Computed values

[r2SCAN+rVV10] P63/mcm Zr5Al3C(10-10) on P4/nmm SnO(001) (remark: this method failed a lab check: work of separation): work of separation = 1.05 J m⁻²
[HSE06+SOC] Al0.25Ga0.75N/In0.0625Al0.125Ga0.8125N on GaN(10−10): conduction band lineup (In0.0625Al0.125Ga0.8125N measured from Al0.25Ga0.75N) = -0.280 eV, computed bandgap of Al0.25Ga0.75N = 3.62 eV, computed bandgap of In0.0625Al0.125Ga0.8125N = 3.19 eV
[r2SCAN+rVV10 with HSE06 band edges] I-42m Zr3GeO8(001) on Pnma Sr3SiO(010): valence band lineup (Zr3GeO8 measured from Sr3SiO) = -3.54 eV, conduction band lineup (Zr3GeO8 measured from Sr3SiO) = 1.49 eV
[HSE06+SOC] AlAsSb (Sb content 31.25%)/GaAsSb (Sb content 31.25%) heterojunction grown on AlAs0.6875Sb0.3125(001): conduction band lineup (GaAs0.6875Sb0.3125 measured from AlAs0.6875Sb0.3125) = -0.364 eV, valence band lineup (AlAs0.6875Sb0.3125 measured from GaAs0.6875Sb0.3125) = -0.473 eV, computed bandgap of AlAs0.6875Sb0.3125 = 1.60 eV, computed bandgap of GaAs0.6875Sb0.3125 = 0.762 eV
[r2SCAN+rVV10 with HSE06 band edges] Pn-3m SiC2N4(100) on I4/mmm Ca4Sb2O(001): valence band lineup (SiC2N4 measured from Ca4Sb2O) = -4.32 eV, conduction band lineup (SiC2N4 measured from Ca4Sb2O) = -0.125 eV
[r2SCAN+rVV10] LaOBr(001) on a PdSe2(001) substrate: work of separation = 0.344 J m⁻², shortest interatomic distance across the interface = 3.43 Å, interfacial dipole energy = 0.0558 eV
[r²SCAN] Ti5O (C2/c) (remark: the crystal is unstable): energy liberated by reaction with solid Al = 1.21 eV per Al atom
[r2SCAN+rVV10 with HSE06 band edges] MoSe2(0001)/RbTmS2(10-14) interface (remark: 4f levels left out): valence band lineup (MoSe2 measured from RbTmS2) = 0.0602 eV, conduction band lineup (MoSe2 measured from RbTmS2) = -1.72 eV
[r2SCAN+rVV10 with HSE06 band edges] AlGaN2(010) [wurtzite (10-10)]/InS(101) interface: valence band lineup (AlGaN2 measured from InS) = -1.16 eV, conduction band lineup (AlGaN2 measured from InS) = 1.34 eV
[r2SCAN+rVV10 with HSE06 band edges] Sr2NI(10-14)/InP(110) interface: valence band lineup (Sr2NI measured from InP) = -0.267 eV, conduction band lineup (Sr2NI measured from InP) = 1.15 eV
[r2SCAN+rVV10] PdSi(011) on a SrAg5(10-10) substrate: work of separation = 2.23 J m⁻², shortest interatomic distance across the interface = 2.35 Å, work function difference (PdSi minus SrAg5) = 1.73 eV
[r²SCAN] CaCu6Ge2 (Cmcm): mass per unit volume = 6.74 g/cm^3, energy above the convex hull of competing phases = 143 meV per atom, E_coh per atom = 3.78 eV per atom, total DOS at the Fermi energy = 0.28 per eV per atom